[r²SCAN+rVV10] Ca(H2PO2)2 in C2/c, #15: net magnetic moment = 0.0 μB/atom
[r²SCAN] Li3OCl in R-3m, #166: net magnetic moment = 0.0 μB/atom
[r²SCAN] A15 Nb3Pt: net magnetic moment = 0.0 μB/atom
[r²SCAN+rVV10] BiTeI in P3m1, #156: net magnetic moment = 0.0 μB/atom